Simulation summary

## ordered Ga₀.₇₅Al₀.₂₅P (No. 215), point defect Sr_Ga, an ordered alloy
HSE06 results
nearest-neighbour Sr–P distance, charge state 0: 2.77 Å
strontium displacement from the lattice site in the 0 charge state: 0.42 Å
nearest-neighbour Sr–P distance, charge state -1: 2.75 Å
strontium displacement from the lattice site in the -1 charge state: 0.12 Å